First-principles data

[a collision-limit estimate on r2SCAN-D4//PBE0-D3(BJ)] the gas-phase reaction Y(dmap)3 → Y(dmap)2 + dmap, dmap: 1-dimethylamino-2-propoxo (remark: not checked against measurements; the functionals disagree widely): log10 of an upper bound on the high-pressure rate constant in s⁻¹ at 200 °C = -32.6, log10 of an upper bound on the high-pressure rate constant in s⁻¹ at 300 °C = -23.1, log10 of an upper bound on the high-pressure rate constant in s⁻¹ at 400 °C = -16.5